Calculated properties

At the r2SCAN+rVV10 level, polar orthorhombic (Pca21) Hf0.5Zr0.5O2 with Ge on 6.25% of the cation sites (in-plane lattice fixed to the polar phase's (111) plane at -2% biaxial strain, most stable orientation of this phase, one Hf15Zr15Ge2O64 special quasirandom structure) shows an effective coordination of Ge atoms of 5.4, a mean bond length of germanium atoms of 1.900 Å, an effective coordination of Hf atoms of 6.5, a mean bond length of hafnium atoms of 2.108 Å, an effective coordination of Zr atoms of 6.6 and a mean bond length of zirconium atoms of 2.124 Å.